First-principles data

LAK on r2SCAN geometries predicts that an In atom (bonded to 6 O; 3.46 Å from the defect) at interstitial H (charge +1; as a hydroxyl; nearest metals In at 2.6 Å, In at 2.6 Å, In at 2.6 Å, In at 3.1 Å and In at 3.5 Å) in amorphous-phase In2O3 (remark: such values missed their lab check, which had only other elements; a learned potential made the glass) has a nuclear quadrupole interaction constant C_Q(¹¹⁵In) of -201 MHz. transition-state theory on optB88-vdW//r2SCAN+rVV10 predicts that (cyclopentadienyl)trimethoxohafnium adsorbed on a full inhibitor layer of acetic acid (bound by AcOH → C2H3O2* + ½ H2; 7.6 per nm²) on Ru (0001), bare (in-plane cell area 1.57 nm², pressure of the gas 10 Pa) (remark: not checked against measurements; with estimated vibrations) has a base-10 logarithm of the equilibrium fractional coverage of the intact adsorbate at 250 °C, without reactions of -8.7. HSE06 + Boltzmann transport with a constant relaxation time gives D023 Al3Zr (space group I4/mmm) (r2SCAN structure) (remark: the same calculation in r2SCAN missed its lab check on Hall coefficients for a constant mean free path; a component's sign depends on the scattering that is assumed) a normal Hall coefficient at 295 K (low field along a, negative for n-type conduction) of -4.75 ×10⁻¹⁰ m³/C, a RH (ordinary, B → 0, B ∥ c, T = 295 K, negative if electron-like) of -0.797 ×10⁻¹⁰ m³/C and a directionally averaged low-field Hall coefficient R0 at T = 295 K of -3.43 ×10⁻¹⁰ m³/C. LAK ΔSCF on r2SCAN geometries gives a Ga atom (neighbours O at 1.93, 1.95, 1.98, 1.98 and 1.99 Å; nearest metal Zn at 2.81 Å) in In-Ga-Zn oxide (amorphous, 1:1:2 metal atomic ratio) (melt-quench model no. 6, without defects) (remark: not checked against measurements; a learned potential made the glass) a Ga 2p XPS binding energy shift vs. the mean over Ga atoms in the defect-free film of 0.10 eV.